crystal & symmetry & case & observed & functional & result \\
\hline
CuSrLiF₆ & P312 & - & - & r²SCAN & unit-cell parameter a 5.112 Å; c lattice constant 5.208 Å; calculated density 3.834 g/cm3; nearest-neighbor distance averaged over all atoms 1.962 Å; mean F–neighbor distance (2 nearest neighbors) 1.947 Å \\
AgIr7 & P4/mmm & - & - & PBEsol & minimum optical phonon frequency ω_min at the Γ point (imaginary modes negative) 53.59 cm-1 \\
Al₅ScN₆ & P-4m2 & +1.6% (110) biaxial strain & - & HSE06 & calculated bandgap energy 3.81 eV \\
Nb₂GaLuO₈ & Cm & - & - & MACE-MPA-0 (machine-learned potential) & Debye temperature from elastic constants 398.6 K \\
HfCdAg₂Se₂Te₂ & Fmm2 & - & - & BEEF-vdW & volume per atom 32.3 Å3/atom \\
Cu₂BaS₂ & I4₁/amd & -2% (001) biaxial strain & unstrained Cu2BaS2 (α, Pnma): band gap 2.3 eV & HSE03 & calculated bandgap energy 2.48 eV \\
BaMnSnSb & Cmcm & - & - & rMS-RPBEl & net magnetic moment μ 1.03 μB per atom \\
Sn₂Pr₂O₅S₂ & I4/mmm & - & - & HISS & net magnetic moment μ 0.36 μB per atom \\